rev-vdW-DF2 run on *MoCl₄ → *MoCl₃ + *Cl on Mo(321) predosed with boron to 16.2 atoms nm⁻², supercell area of 1.11 nm² (remark: the search may have missed a lower arrangement of the layer) finished: Mo-Cl separation at the saddle point for the dissociating bond = 2.97 Å, magnitude of the TS imaginary frequency with the slab atoms held fixed = 76 cm-1, net Bader charge on the adsorbate in the activated complex = -1.23 e